In₂SeS (P-3m1, No. 164), biaxial ε∥ = -4.5%, (0001) plane | HSE06 hybrid DFT | computed E_gap: 2.0 eV
CdGeNP (P3m1, No. 156) | PET-OMat-S (machine-learned potential) | formation energy per atom: 0.1 eV per atom
BiVN₂F₂ (Cmmm, No. 65) | GGA-PBE | average volume per atom: 14 Å^3/atom
PbSi (I-4m2, No. 119) | PET-MAD-S 1.6 (machine-learned potential) | average volume per atom: 24 Å^3/atom